Computed values

ZrP2S6 (Fdd2) / GLLB-SC (remark: doubtful) / electron effective mass m* 2.12 m0
W3VSi8 (C2/m) / PET-OMat-S (machine-learned potential) / lowest zone-center optical phonon frequency (negative if imaginary) 141.8 cm^-1
CN$_{2}$Ta$_{3}$ (Amm2, orthorhombic), under biaxial strain of -3.6% in the (001) plane / PET-OMat-S (machine-learned potential) / strain energy 62.38 meV atom⁻¹ / avg. in-plane stress (+ = tension) -24.68 GPa
ordered Ga$_{0.5}$Al$_{0.5}$Sb (Pm, monoclinic), uniaxial [010] strain of +0.8% / DFT (PBEsol) / atomic volume 29 A^3/atom